Calculated properties

| Formula | Functional | Surface energy σ [J/m²] |
|---|---|---|
| CrB-type MnB(111) slab | DFT-PBEsol | 2.86 |